| Formula | Space group | Method | Remark | ΔE_mix vs. I4/mmm Cs₂PdHgI₆ and I4/mmm Rb₂PdHgI₆ [meV/atom] |
|---|---|---|---|---|
| tetragonal Cs1 Hg1 I6 Pd1 Rb1 | I4̄m2 | PBE | doubtful: the cell and its end members may not have kept one structure | 0.282 |